Simulation summary

formula  case  functional  remark  O K-edge XANES peak cross-section (only peak) [Mb]
non-crystalline InGaZnO$_4$  mean spectrum of 8 random O atoms, defect-free, melt-quenched sample 4, broadened by 1 eV, energy scale aligned to the experimental peak of ZnO  LAK with a full core hole on r2SCAN geometries  not checked against measurements; a learned potential made the glass  0.94